Compound & System & Theory & Remark & Zero-point correction to the co-adsorption energy of both molecules before reaction [eV] \\
\hline
β-Si$_{3}$N$_{4}$(0001) with 6.0 × 10^14 cm⁻² NH$_{2}$ and 6.0 × 10^14 cm⁻² NH & etch step (*N)2SiF2 + HF(g) + H2O(g) → (*N)SiF3 + *NH + H2O(g) (HF breaking the Si-N back bond, with H2O as the proton's relay; once the site has reacted with 1 HF; the site also has a dative bond to *NH2), 1.50 nm² cell & r2SCAN+rVV10 & a proton is already shared or passed in the adsorbed state & 0.16 \\